When C14H14CuN4O8 (space group #2) is calculated with r2SCAN+rVV10, the elastic constant (C45) is 2.3 GPa, the elastic constant (C46) is -0.4 GPa and the elastic constant (C56) is -1.2 GPa.
We ran DFT-r2SCAN on YBi2ScO6 (space group #146) and found that its elastic constant (C15) is -8.3 GPa.
When TiVMo6 (space group #123) is calculated with DFT-r2SCAN, the elastic constant (C11) is 360 GPa, the elastic constant (C12) is 217 GPa, the elastic constant (C13) is 153 GPa, the elastic constant (C33) is 422 GPa, the elastic constant (C44) is 73.4 GPa and the elastic constant (C66) is 134 GPa.
When Y3Pt3In2Sn (space group #38) is calculated with DFT-r2SCAN, the elastic constant (C11) is 138 GPa, the elastic constant (C12) is 91.4 GPa, the elastic constant (C13) is 93.7 GPa, the elastic constant (C22) is 185 GPa, the elastic constant (C23) is 77.9 GPa and the elastic constant (C33) is 179 GPa.